Simulation summary

* vdW stack of 4 MoSe2 layers in AbA-BaB-AcA-CaC registry, sites lettered from the bottom, anions in capitals: optB86b-vdW (remark: not checked against measurements) VBM relative to the vacuum level above -5.230 eV, conduction band edge with respect to the vacuum level above the slab -4.277 eV
* 4H-silicon carbide (P6_3mc, #186), v_{C}-Si_{C} pair, 4H polytype, charge -1, spin 1/2, on the quasi-cubic site of C and the quasi-cubic site of C, about C1 symmetry, nucleus: Si with 3 C at 1.90 to 1.97 Å, with the most spin: DD-PBE0 on HSE06 geometries (remark: the isotropic part lacks core polarization) ²⁹Si isotropic hyperfine coupling constant -372 MHz, anisotropic HF interaction constant b for ²⁹Si (defined by A∥ = a + 2b) -29.0 MHz
* sulfur at the coincidence interface joining Cu(111) to a graphene bilayer, one solute atom per 0.66 nm², matched at 12:13 surface cells, rotated by 16.1°, graphene strained by -1.5% and -1.5%: r2SCAN+rVV10 (remark: not checked against measurements; an idealized interface, with no sites tried inside the graphene) ΔE_seg for the most stable segregation site, bulk Cu substitutional reference (negative = attractive) -1.52 eV
* clean Rh(111) surface, B atom (bonded to 3 C, and to 3 Rh of the surface) of intact adsorbed BMe3, coverage 1.01 per nm²: r2SCAN ΔSCF on r2SCAN+rVV10 geometries (remark: not checked against measurements) core-level B 1s binding-energy shift (relative to B bonded to 3 C in gaseous BMe3, after adding the adsorbate-free surface's work function) -2.04 eV, initial-state part of the B 1s shift (relative to B bonded to 3 C in gaseous BMe3, after adding the adsorbate-free surface's work function) 1.64 eV, final-state (screening) part of the B 1s shift (relative to B bonded to 3 C in gaseous BMe3, after adding the adsorbate-free surface's work function) -3.68 eV
* Ag2SrGe2 (I4/mmm, #139): PBEsol + Boltzmann transport (remark: the same calculation in r2SCAN missed its lab check) a-axis electron mean free path at 295 K, ρλ/ρ_ph 11.9 nm, c-axis electron mean free path at 295 K, ρλ/ρ_ph 13.4 nm, current-weighted electron mean free path along the a axis at 295 K 12.6 nm, c-axis electron mean free path at 295 K (current-weighted average) 13.6 nm
* Sc-doped m-Hf0.5Zr0.5O2 (P21/c), 18.8 cat% Sc, with 4.69% compensating O vacancies, stress-free, one quasi-random Hf13Zr13Sc6O61 cell: r2SCAN+rVV10 Q_Bader(Sc), mean 2.11 e, Q_Bader(Hf), mean 2.71 e, Q_Bader(Zr), mean 2.67 e, Q_Bader(O), mean -1.36 e
* gaseous SnMe3(OCH2CF3), name: trimethyl(2,2,2-trifluoroethoxo)tin: ωB97M-V//ωB97X-D3(BJ) cation relaxation energy (E_relaxed − E_neutral geometry) -0.72 eV
* gaseous Si(CH3)3(N(C(CH3)(NCH(CH3)2))(CH(CH3)2)), 10 Pa in 100 Pa of N2: unimolecular rate theory on ωB97M-V//PBE0-D3(BJ) (remark: this method missed its lab check on main-group rates; faster routes may be missing) log10 of the upper limit to the total single-step unimolecular decomposition rate in s⁻¹ at 100 °C -21.2, log10 of the upper limit to the total single-step unimolecular decomposition rate in s⁻¹ at 200 °C -13.5, log10 of the upper limit to the total single-step unimolecular decomposition rate in s⁻¹ at 300 °C -7.7, log10 of the upper limit to the total single-step unimolecular decomposition rate in s⁻¹ at 400 °C -3.4, lower bound on the temperature at which the total one-step unimolecular decomposition rate reaches 0.01 s⁻¹ 440 °C